DFT results

(010)-oriented GeSi5 surface (Imm2, no. 44), 17.4 Å layer with hydrogen surface passivation; r²SCAN; ionization energy 4.67 eV
NbSiC2 (P63mc, no. 186), N_C (next to 3 Nb and 1 Si), 1/16 substitution; PET-OMAD-S (machine-learned potential); substitution energy -2.20 eV
TiSn2O6 (C222); HSE06; calculated band gap 4.61 eV
Mg2Ge3O8 (C2/m, no. 12); PBEsol; volume 10.4 Å³ per atom